Task: estimate the LAK on r2SCAN geometries result for a Ga atom (neighbours O at 1.83, 1.87, 1.88 and 1.91 Å; nearest metal Zn at 2.98 Å; 4.57 Å from the defect) at an O vacancy (charge +1; the missing O was bonded to 2 Ga and 2 Zn; nearest metals Ga at 1.8 Å, Zn at 2.0 Å, Zn at 2.3 Å, Ga at 2.4 Å and Ga at 3.6 Å) in a-InGaZnO4 (cooling rate 3 K/ps) (remark: a learned potential made the glass; this form is never the stable one in HSE06).
Answer: site-projected s spin magnetisation (PAW sphere) 0.003 electrons, p-orbital spin population in the atom's PAW sphere 0.003 electrons and d-projected spin population within the atomic PAW sphere 0.001 electrons